First-principles data

crystal; case; theory; remark; result
amorphous SiO2 surface with an OH density of 4.1 nm⁻²; "reaction O-H* + AlMe2(OiPr) → O-AlMe2* + iPrOH (AlMe2(OiPr) = isopropoxodimethylaluminium) at a full inhibitor layer of bis(dimethylamino)dimethylsilane (bound by SiMe2(NMe2)2 + H* → SiC4H12N* + C2H7N; 2.1 per nm²), surface cell area 1.45 nm², p = 10 Pa"; transition-state theory on r2SCAN+rVV10; "not checked against measurements; from a constrained structure, not a true saddle; one patch of a glass that a learned potential made; the slab has a lower form; the top may be a constrained point on the way into the layer; with estimated vibrations"; "log10 of the net rate per site in s⁻¹ at 150 °C, for this reaction in the absence of competing ones 3.9; log10 of the net rate per site in s⁻¹ at 250 °C, for this reaction in the absence of competing ones 2.8; log10 of the net rate per site in s⁻¹ at 350 °C, for this reaction in the absence of competing ones 1.8"
bare Ru(0001); "reaction MoO2Cl2 → MoO2Cl2* (between the inhibitors) at a full inhibitor layer of trimethoxy(propyl)silane (bound by Si(nPr)(OMe)3 → SiC6H15O3* + ½ H2; 1.9 per nm²), 1.57 nm² cell, gas at 10 Pa"; transition-state theory on r2SCAN+rVV10; "not checked against measurements; from a constrained structure, not a true saddle; the adsorbed precursor is ionized, so this holds only at about one per cell; the inhibitors move aside, over an unknown barrier; the product can fall back, so it assumes a further step that takes 1 s; the top may be a constrained point on the way into the layer; with estimated vibrations"; "log10 of the net rate per site in s⁻¹ at 250 °C, for this reaction in the absence of competing ones 3.7; log10 of the net rate per site in s⁻¹ at 400 °C, for this reaction in the absence of competing ones 1.3; log10 of the net rate per site in s⁻¹ at 550 °C, for this reaction in the absence of competing ones -1.4"